Formula; Symmetry; System; Method; Remark; Result
SrMgCu₂Zn₂; P3̄m1; (112̄0) surface, d_slab = 8.6 Å; r2SCAN+D4; doubtful; density of states within about 0.2 eV of the Fermi level 0.592 states/eV per atom
Ru₃Co₂Ni₂; Cm; (0 1 0) surface, d_slab = 3.9 Å; HSE06; doubtful: the run may have ended in a false, metastable or unconverged electronic or spin state; "density of states within about 0.2 eV of the Fermi level 0.284 states/eV per atom; spin polarisation near the Fermi level 11.76 %; largest spin moment on one atom 2.388 μB"
NbSiC₂; Pmn2₁; (1 0 0) surface, d_slab = 4.8 Å; HSE06; -; density of states within about 0.2 eV of the Fermi level 0.125 states/eV per atom
Ba₂Pt; R3̄m; -; r2SCAN; -; "density of states within about 0.2 eV of the Fermi level 0.506 states/eV per atom; mean Fermi velocity 4.537 10⁵ m/s"
YScAuAg; F4̄3m; (1 1 0) surface, d_slab = 7.4 Å; r2SCAN+D3(BJ)-ATM; -; density of states within about 0.2 eV of the Fermi level 0.894 states/eV per atom
NiCu₄Al₂; Cm; (0 1 0) surface, d_slab = 8.9 Å; r2SCAN; -; density of states within about 0.2 eV of the Fermi level 0.337 states/eV per atom
Au₃In; -; slab model of the (001) surface, about 10 Å thick, with aluminum in place of the outermost indium; BEEF-vdW; doubtful; density of states within about 0.2 eV of the Fermi level 0.356 states/eV per atom
IrCo₇Ni₂; C2/m; (1 0 0) surface, d_slab = 12.5 Å; LDA; -; "density of states within about 0.2 eV of the Fermi level 1.394 states/eV per atom; spin polarisation near the Fermi level -50.94 %; largest spin moment on one atom 1.791 μB"
Ca₂W₂N₅; C2/m; (0 0 1) surface, d_slab = 5.7 Å; PBEsol; -; density of states within about 0.2 eV of the Fermi level 0.255 states/eV per atom
Y₃Sc₂; -; slab model of the (001) surface, film thickness ca. 8 Å, Miller–Bravais indices {11-21} in the hexagonal parent, La substitution at the outermost Sc positions; HSE06; -; density of states within about 0.2 eV of the Fermi level 1.146 states/eV per atom
YCuP; -; slab model of the (112̄0) surface, around 8 Å in thickness, indices relative to the ordered structure's axes; HSE06; -; density of states within about 0.2 eV of the Fermi level 0.552 states/eV per atom
In2GeSTe2; I4mm; (110) surface, 11.8 Å film; rev-vdW-DF2; doubtful; density of states within about 0.2 eV of the Fermi level 0.313 states/eV per atom
ordered SrMg₀.₅Zn₀.₅; P4/mmm; -; rev-vdW-DF2; -; "density of states within about 0.2 eV of the Fermi level 0.742 states/eV per atom; mean Fermi velocity 4.410 10⁵ m/s"
VPd₇; I4/mmm; (1 0 0) surface, d_slab = 7.7 Å; r2SCAN+rVV10; -; density of states within about 0.2 eV of the Fermi level 0.793 states/eV per atom
Ca2Pt2In; C2/c; (100) surface, 4.8 Å film; BEEF-vdW; -; density of states within about 0.2 eV of the Fermi level 0.555 states/eV per atom
ScRhPtZn; F4̄3m; -; LDA; -; "density of states within about 0.2 eV of the Fermi level 0.477 states/eV per atom; mean Fermi velocity 3.707 10⁵ m/s"
Fe3GaAl; R-3m; (10-11) surface, 12.5 Å film; r2SCAN; -; "density of states within about 0.2 eV of the Fermi level 0.491 states/eV per atom; spin polarisation near the Fermi level -9.17 %; largest spin moment on one atom 2.722 μB"
Ni₅Ge; Cmmm; (1 0 0) surface, d_slab = 7.1 Å; HSE06; doubtful: the cells may be in different spin or electronic states, so their differences needn't come from the stated change; "density of states within about 0.2 eV of the Fermi level 0.218 states/eV per atom; spin polarisation near the Fermi level 3.76 %; largest spin moment on one atom 1.033 μB"
AuAl₈; I4/mmm; (1 1 0) surface, d_slab = 12.0 Å; GAM; doubtful; density of states within about 0.2 eV of the Fermi level 0.358 states/eV per atom
U₂RuC₂; I4/mmm; (0 0 1) surface, d_slab = 18.5 Å; LDA; -; "density of states within about 0.2 eV of the Fermi level 1.602 states/eV per atom; spin polarisation near the Fermi level 21.80 %; largest spin moment on one atom 0.596 μB"
AgIn; -; slab model of the (100) surface, ~13 Å thick, indexed on the ordered crystal's axes, outermost In replaced by Al; r2SCAN; doubtful; density of states within about 0.2 eV of the Fermi level 0.301 states/eV per atom
Sc2ZrN3; P-3m1; (10-10) surface, 13.8 Å film; HSE12s; -; density of states within about 0.2 eV of the Fermi level 0.117 states/eV per atom
TiNi₂Cu; P4/mmm; (1 1 0) surface, d_slab = 8.6 Å; r2SCAN; -; density of states within about 0.2 eV of the Fermi level 0.484 states/eV per atom
Zr4PtCu; I422; (100) surface, 10.0 Å film; r2SCAN+SOC; -; density of states within about 0.2 eV of the Fermi level 1.159 states/eV per atom